Calculated properties

We ran DFT-HSE06 on triclinic Bi₃SbO₈ (space group P1̄, no. 2) (remark: doubtful: it includes the strain energy of another functional's geometry) and found that its energy of mixing from BiO2 and SbO2 in the C2/c structure is -107.5 meV/atom.